DFT results

According to LAK on r2SCAN geometries, an O atom (bonded to 2 In and 2 Zn; 3.95 Å from the defect) at interstitial H (charge -1; as a hydroxyl; nearest metals Ga at 2.4 Å, In at 2.5 Å, In at 2.8 Å, In at 3.2 Å and Zn at 3.3 Å) in melt-quenched amorphous InGaZnO4 (quench rate 3 K/ps) (remark: such values missed their lab check; a learned potential made the glass; it may ionize in a larger cell; metals trap two of the electrons, and in HSE06 such forms are almost never as stable as charge +1; includes a lasting rearrangement of the glass) has a ¹⁷O quadrupolar coupling constant C_Q of 1.14 MHz.